amorphous phase of In-Ga-Zn-O with 1:1:4 cation stoichiometry, Zn atom (bonded to 4 O; to 5 O without the defect; 2.68 Å from the defect) at interstitial H (charge -1; as H on metal; nearest metals Zn at 1.6 Å, Zn at 1.8 Å, Zn at 2.7 Å, Zn at 3.0 Å and Ga at 3.1 Å)
functional: LAK on r²SCAN geometries
remark: such values missed their lab check; a learned potential made the glass; usually not the lowest form at this charge
zinc-67 quadrupolar coupling C_Q: -23.1 MHz

non-crystalline In-Zn oxide of metal composition In:Zn = 1:3, Zn atom (bonded to 4 O at 1.94 to 1.98 Å), quenched sample no. 6, free of defects
functional: r²SCAN
remark: such values missed their lab check; a learned potential made the glass
zinc-67 quadrupolar coupling C_Q: 16.9 MHz
quadrupole asymmetry parameter η: 0.70

amorphous phase of In-Ga-Zn-O with 1:4:1 cation stoichiometry, Zn atom (bonded to 4 O; 3.00 Å from the defect) at an O vacancy with one H 3.1 Å away (charge -1; as H on metal; the missing O was bonded to 3 Ga; the metals nearest to the vacant site are Ga at 1.6 Å, Ga at 2.3 Å, Ga at 2.6 Å, Ga at 3.0 Å and Zn at 3.2 Å)
functional: LAK on r²SCAN geometries
remark: such values missed their lab check; a learned potential made the glass; it may ionize in a larger cell; metals trap two of the electrons, and in HSE06 such forms are almost never as stable as charge +1; includes a lasting rearrangement of the glass; the sign means little, as η is near 1
zinc-67 quadrupolar coupling C_Q: -10.2 MHz

amorphous phase of In-Ga-Zn-O with 2:3:1 cation stoichiometry, Zn atom (bonded to 4 O; 3.18 Å from the defect) at interstitial H (charge -1; as H on metal; nearest metals In at 1.9 Å, In at 2.0 Å, Ga at 2.7 Å, In at 3.1 Å and Zn at 3.2 Å)
functional: HSE06 on r²SCAN geometries
remark: such values missed their lab check; a learned potential made the glass; usually not the lowest form at this charge; includes a lasting rearrangement of the glass
zinc-67 quadrupolar coupling C_Q: 20.6 MHz

amorphous Ga-Zn oxide (Ga:Zn = 2:1), Zn atom (bonded to 3 O and 1 H; to 4 O without the defect; 1.90 Å from the defect) at interstitial H (charge -1; as H on metal; nearest metals Ga at 1.6 Å, Zn at 1.9 Å, Ga at 3.0 Å, Ga at 3.3 Å and Ga at 3.6 Å)
functional: r²SCAN
remark: such values missed their lab check; a learned potential made the glass; usually not the lowest form at this charge; includes a lasting rearrangement of the glass
zinc-67 quadrupolar coupling C_Q: 35.4 MHz
quadrupole asymmetry parameter η: 0.69

non-crystalline In-Zn oxide of metal composition In:Zn = 1:5, Zn atom (bonded to 4 O; 3.93 Å from the defect) at interstitial H (charge -1; as H on metal; nearest metals Zn at 1.7 Å, Zn at 1.7 Å, Zn at 2.9 Å, Zn at 3.1 Å and Zn at 3.2 Å)
functional: r²SCAN
remark: such values missed their lab check; a learned potential made the glass; usually not the lowest form at this charge
zinc-67 quadrupolar coupling C_Q: 19.0 MHz
quadrupole asymmetry parameter η: 0.78

amorphous phase of In-Ga-Zn-O with 3:2:1 cation stoichiometry, Zn atom (neighbours O at 1.95, 1.98, 2.16 and 2.28 Å; H at 1.77 Å; nearest metal In at 3.10 Å; 1.77 Å from the defect) at interstitial H (charge -1; as H on metal; nearest metals Zn at 1.8 Å, In at 1.8 Å, In at 2.7 Å, Zn at 3.3 Å and Zn at 3.3 Å)
functional: r²SCAN
remark: such values missed their lab check; a learned potential made the glass; usually not the lowest form at this charge
zinc-67 quadrupolar coupling C_Q: -25.4 MHz
quadrupole asymmetry parameter η: 0.56

non-crystalline Ga-Zn oxide of metal composition Ga:Zn = 1:1, Zn atom (bonded to 4 O; 2.81 Å from the defect) at interstitial H (charge +1; as a hydroxyl; nearest metals Ga at 2.4 Å, Ga at 2.5 Å, Zn at 2.8 Å, Zn at 2.8 Å and Ga at 3.0 Å)
functional: LAK on r²SCAN geometries
remark: such values missed their lab check; a learned potential made the glass
zinc-67 quadrupolar coupling C_Q: 18.1 MHz

amorphous In-Ga-Zn oxide (In:Ga:Zn = 2:1:3), Zn atom (bonded to 4 O; to 5 O without the defect; 2.49 Å from the defect) at an O vacancy holding one H (charge +1; as H on metal; the missing O was bonded to 2 In, 1 Ga and 1 Zn; nearest metals Ga at 1.7 Å, In at 2.2 Å, In at 2.5 Å, Zn at 2.5 Å and Ga at 3.2 Å)
functional: LAK on r²SCAN geometries
remark: such values missed their lab check; a learned potential made the glass
zinc-67 quadrupolar coupling C_Q: 23.1 MHz

non-crystalline Ga-Zn oxide of metal composition Ga:Zn = 1:5, Zn atom (bonded to 4 O; 3.01 Å from the defect) at an O vacancy (charge +2; the missing O was bonded to 1 Ga and 3 Zn; nearest metals Zn at 2.0 Å, Zn at 2.4 Å, Zn at 2.6 Å, Ga at 2.6 Å and Zn at 3.0 Å)
functional: HSE06 on r²SCAN geometries
remark: such values missed their lab check; a learned potential made the glass
zinc-67 quadrupolar coupling C_Q: -25.2 MHz

non-crystalline In-Zn oxide of metal composition In:Zn = 5:1, Zn atom (bonded to 4 O; 3.74 Å from the defect) at an O vacancy (charge 0; the missing O was bonded to 3 In; nearest metals In at 1.6 Å, In at 1.9 Å, In at 2.1 Å, In at 3.6 Å and In at 3.6 Å)
functional: LAK on r²SCAN geometries
remark: such values missed their lab check; a learned potential made the glass
zinc-67 quadrupolar coupling C_Q: -25.4 MHz

amorphous In-Ga-Zn oxide (In:Ga:Zn = 5:1:3), Zn atom (bonded to 5 O at 2.00 to 2.17 Å), defect-free, quenched sample 5
functional: r²SCAN
remark: such values missed their lab check; a learned potential made the glass
zinc-67 quadrupolar coupling C_Q: -21.1 MHz
quadrupole asymmetry parameter η: 0.85

non-crystalline Ga-Zn oxide of metal composition Ga:Zn = 1:2, Zn atom (bonded to 4 O; 3.07 Å from the defect) at an O vacancy holding one H (charge +1; as H on metal; the missing O was bonded to 4 Zn; nearest metals Zn at 1.7 Å, Zn at 2.0 Å, Zn at 2.2 Å, Zn at 2.7 Å and Zn at 3.2 Å)
functional: r²SCAN
remark: such values missed their lab check; a learned potential made the glass
zinc-67 quadrupolar coupling C_Q: 34.1 MHz
quadrupole asymmetry parameter η: 0.59

low-density amorphous structure of InGaZnO₄ at 5.24 grams per cubic centimetre, Zn atom (neighbours O at 1.86 and 1.97 Å; H at 1.57 Å; nearest metal Ga at 2.99 Å; 1.57 Å from the defect) at an O vacancy with one H 3.7 Å away (charge -1; as H on metal; the missing O was bonded to 1 In and 2 Zn; the metals nearest to the vacant site are In at 1.7 Å, Zn at 1.8 Å, Zn at 1.9 Å, Zn at 2.5 Å and Zn at 3.2 Å)
functional: r²SCAN
remark: such values missed their lab check; a learned potential made the glass; metals trap two of the electrons, and in HSE06 such forms are almost never as stable as charge +1
zinc-67 quadrupolar coupling C_Q: 51.8 MHz
quadrupole asymmetry parameter η: 0.54

amorphous phase of In-Ga-Zn-O with 2:1:2 cation stoichiometry, Zn atom (bonded to 4 O; to 5 O without the defect; 3.47 Å from the defect) at interstitial H (charge -1; as H on metal; nearest metals Ga at 1.6 Å, Ga at 1.9 Å, Zn at 3.1 Å, In at 3.1 Å and Ga at 3.4 Å)
functional: LAK on r²SCAN geometries
remark: such values missed their lab check; a learned potential made the glass; usually not the lowest form at this charge; includes a lasting rearrangement of the glass
zinc-67 quadrupolar coupling C_Q: 24.1 MHz

amorphous phase of In-Ga-Zn-O with 1:3:6 cation stoichiometry, Zn atom (bonded to 4 O; 3.61 Å from the defect) at interstitial H (charge -1; as a hydroxyl; nearest metals Zn at 2.5 Å, Ga at 2.5 Å, Zn at 2.5 Å, Ga at 2.7 Å and Zn at 3.0 Å)
functional: LAK on r²SCAN geometries
remark: such values missed their lab check; a learned potential made the glass; metals trap two of the electrons, and in HSE06 such forms are almost never as stable as charge +1; includes a lasting rearrangement of the glass
zinc-67 quadrupolar coupling C_Q: -21.0 MHz